DFT results

- tetragonal Au$_2$CdZn (P4/mmm, No. 123), started as P4/mmm: GGA-PBEsol formation energy per atom -0.23 eV atom⁻¹
- tetragonal AuSi$_2$ (I4/mmm, No. 139): SevenNet-0 (machine-learned potential) (remark: doubtful: it relaxed to a cell whose proportions differ from the given one's by over 8%) formation energy per atom 0.35 eV atom⁻¹
- tetragonal MnCo$_4$Al$_5$ (P4/mmm, No. 123): optPBE-vdW (remark: doubtful: it includes the strain energy of another functional's geometry) formation energy per atom -0.53 eV atom⁻¹
- tetragonal SbTeO (I4/mmm, No. 139): GGA-PBEsol formation energy per atom -0.63 eV atom⁻¹
- rhombohedral MgLa$_2$NbO$_6$ (R$\bar{3}$, No. 148): r²SCAN (remark: doubtful: a missing or small moment may come from starting with too little spin, or none) formation energy per atom -3.37 eV atom⁻¹
- rhombohedral MgHgSe$_2$ (R3m, No. 160): RPA@r2SCAN formation energy per atom -0.85 eV atom⁻¹
- tetragonal Cr$_4$AlGa (P4/nmm, No. 129): r2SCAN+rVV10 (remark: doubtful: it includes the strain energy of another functional's geometry) formation energy per atom 0.07 eV atom⁻¹
- orthorhombic BaYCuTe$_3$ (Cmcm, No. 63): rSCAN (remark: doubtful: it includes the strain energy of another functional's geometry) formation energy per atom -1.46 eV atom⁻¹
- Mg3Cd2ZnS6 (P-4m2): GGA-PBEsol formation energy per atom -1.05 eV atom⁻¹
- hexagonal PtMo$_2$Se$_4$Te$_2$ (P$\bar{6}$m2, No. 187): DFT-LDA formation energy per atom -0.39 eV atom⁻¹
- tetragonal ScTiCoIn (P4mm, No. 99): PET-OMat-S (machine-learned potential) formation energy per atom -0.33 eV atom⁻¹
- MgPbZn4Te6 (P3m1): r²SCAN formation energy per atom -0.57 eV atom⁻¹
- orthorhombic La$_2$YSnSb (Pmc2$_1$, No. 26): PET-MAD-S 1.6 (machine-learned potential) formation energy per atom -1.05 eV atom⁻¹
- tetragonal Nb$_3$Co$_4$Al (P4/mmm, No. 123): MACE-MPA-0 (machine-learned potential) formation energy per atom -0.25 eV atom⁻¹
- CuCdAlTe3 (Cm): HSE formation energy per atom -0.52 eV atom⁻¹
- monoclinic Cr$_3$WTi$_2$C$_6$ (C2/m, No. 12): SevenNet-0 (machine-learned potential) formation energy per atom -0.30 eV atom⁻¹